DFT results

r²SCAN+rVV10 gives the reaction O-H* + HfCp(NMe2)3 → O-Hf(C5H5)(NMe2)2* + HNMe2 (HfCp(NMe2)3 = (cyclopentadienyl)tris(dimethylamido)hafnium) on hydroxylated wurtzite ZnO(0001), with 5.6 bridging OH per nm² (1.08 nm² cell) (remark: other bonds change too; the polar slab has an unscreened field) a H–N separation at the saddle point for the bond that forms of 1.35 Å, a Hf–O separation at the saddle point for the bond that forms of 2.20 Å, a d_TS(O–H) of the bond cleaved in the reaction of 1.17 Å, a d_TS(Hf–N) of the bond cleaved in the reaction of 2.30 Å, a lower bound on the saddle-point imaginary frequency of 923 cm⁻¹ and a ZPE correction to E_TS (reference: separated reactants) of 0.07 eV.
r²SCAN+rVV10 gives the reaction Mo(NMe2)3* + H2 → MoH(NMe2)2* + HNMe2 on amorphous HfO2 with 6.7 OH per nm², carrying the product of O-H* + Mo(NMe2)4 → O-Mo(NMe2)3* + HNMe2 (1.19 nm² cell) (remark: one patch of a glass that a learned potential made; the precursor's own reaction is doubtful) a H–N separation at the saddle point for the bond that forms of 1.39 Å, a Mo–H separation at the saddle point for the bond that forms of 1.96 Å, a H-H distance at the transition state, for a bond that the reaction breaks of 1.01 Å, a d_TS(Mo–N) of the bond cleaved in the reaction of 2.14 Å, a lower bound on the saddle-point imaginary frequency of 1184 cm⁻¹ and a ZPE correction to E_TS (reference: separated reactants) of 0.12 eV.
r²SCAN+rVV10 predicts that the reaction aniline → NHPh* + H* (by N-H scission, with the H going to the surface's N) on bare c-TaN(100) (distorted) (surface cell area 1.54 nm²) (remark: a structure isn't fully relaxed; the ideal slab's distortion is peculiar to this cell) has a H–N separation at the saddle point for the bond that forms of 1.29 Å, a d_TS(N–H) of the bond cleaved in the reaction of 1.33 Å and a lower bound on the saddle-point imaginary frequency of 1479 cm⁻¹.
r²SCAN+rVV10 predicts that the reaction Cu(dmap)2 → C10H23CuN2O2* + H* (by C-H scission, with the H going to the surface's N; Cu(dmap)2 = bis(1-dimethylamino-2-propoxo)copper) on bare TiN(100) slab (surface cell area 1.78 nm²) has a H–N separation at the saddle point for the bond that forms of 1.20 Å, a d_TS(C–H) of the bond cleaved in the reaction of 1.57 Å and a lower bound on the saddle-point imaginary frequency of 879 cm⁻¹.